Simulation summary

HSE06 gives the hydrogen–vacancy complex (H<sub>i</sub>–V<sub>C</sub>) in 4H-SiC (4H polytype, charge 0, spin 1/2, on the quasi-cubic site of C, about Cs symmetry, nucleus: Si with 4 C at 1.88 to 1.90 Å, 3.14 Å from the atom with the most spin) (remark: the isotropic part lacks core polarization) a ²⁹Si A-tensor principal component of least magnitude of -13.1 MHz, an intermediate-magnitude principal value of the ²⁹Si hyperfine tensor of -13.8 MHz and a largest-magnitude principal component of A(²⁹Si) of -16.6 MHz.

HSE06 predicts that interstitial hafnium (Hf<sub>i</sub>) in Si (charge 0, spin 1, about C3v symmetry, nucleus: Si with 4 Si at 2.31 to 2.36 Å, 4.83 Å from the atom with the most spin, mean of 3 alike) (remark: the ground state is unsure; sensitive to the k-mesh; the isotropic part lacks core polarization) has a ²⁹Si A-tensor principal component of least magnitude of -13.8 MHz, an intermediate-magnitude principal value of the ²⁹Si hyperfine tensor of -13.9 MHz and a largest-magnitude principal component of A(²⁹Si) of -15.1 MHz.